Calculated properties

| formula | symmetry | system | method | remark | result |
|---|---|---|---|---|---|
| InTa<sub>4</sub>(100) slab | C2/m | 13.5 Å thick film | hybrid DFT (HSE06) | doubtful: it includes the strain energy of another functional's geometry | surface energy 3.6 J/m² |
| Ru3Ir8 | C2/m | - | MACE-MPA-0 (machine-learned potential) | - | energy of formation 0.0 eV per atom |